crystal & symmetry & system & method & specific surface energy [J/m^2] \\
\hline
CuNiCo$_5$(11$\bar{2}$0) slab & R3m, No. 160 & 6.1 Å slab & PBEsol & 2.73 \\